Computed values

ZnIrSc [Cmcm] | DFT-r2SCAN | rigidity modulus: 55 GPa | Young's modulus (Y): 145 GPa
ThNi2O4 [P4/nmm] | r2SCAN+U | maximum on-site magnetic moment: 1.66 Bohr magnetons | saturation magnetization: 0.00 T | energy advantage of parallel spin alignment over the best alternative arrangement: -54 meV per magnetic atom
W2Ta2Cu2O11Te2 [I4/mmm] | DFT-r2SCAN | volume per atom: 17.0 Å^3/atom
Zr2Sn [P63/mmc], (11-20) surface | DFT-r2SCAN | surface energy σ: 1.39 J m-2
InNi3C [P63/mmc] | DFT-r2SCAN | ρ: 8.81 g/cc | formation energy with respect to competing phases: 190 meV atom⁻¹ | cohesive energy: 4.70 eV atom⁻¹ | DOS(E_F): 0.31 per eV per atom
VGaAl2 [I4/mmm] | r2SCAN+rVV10 | enthalpy of formation: -0.23 eV atom⁻¹
V11HfO18 [P1] | DFT-r2SCAN | volume per atom: 10.2 Å^3/atom
SnCs2Se2S [C2/m] | r2SCAN+rVV10 | magnetic moment per atom: 0.00 μB per atom
Ti2Ga2O7 [C2/c], H(i) defect | r2SCAN, against HSE06's band edges | donor level below the CBM: 1.27 eV | energy separation between the deepest defect level and the nearest band edge: 1.27 eV | ΔE_form(H_i, q = +1, E_F = E_VBM) for a H2 gas reservoir: -2.58 eV
Ir13Cu2O30 [Pm] | DFT-r2SCAN | volume per atom: 11.0 Å^3/atom
palladium dioxide (PdO2) [Pnma] | DFT-r2SCAN | bulk modulus: 140 GPa
PbPd3 [Pm-3m], (111) surface | DFT-r2SCAN (remark: on (111), next to Pd) | ΔE‡_diss(H2S*, r²SCAN): 0.30 eV | transition-state (TS) energy for H2S splitting at the r2SCAN level: -0.42 eV | E_FS(H2S dissociation, adjacent fragments, r²SCAN): -1.00 eV
AuCs3I2 [P-3m1] | HSEsol | magnetic moment per atom: 0.00 μB per atom
KTbS2 [R-3m] | B3LYP (remark: 4f moments left out) | magnetic moment per atom: 0.00 μB per atom
Pt2PdLa2Ba [Pnma] | r2SCAN+rVV10 | specific surface energy of the easiest face in its most favourable termination: 0.44 J m-2 | electron work function for the energetically most favorable surface orientation and termination: 2.34 eV
Ca2Pd3O5 [P42/nmc] | DFT-r2SCAN | volume per atom: 12.1 Å^3/atom